a Sr2HfZrO6(001) slab (P2_1/c) (t_film = 8.8 Å) was studied in MACE-MPA-0 (machine-learned potential), where its γ_surf equals 1.18 J m-2.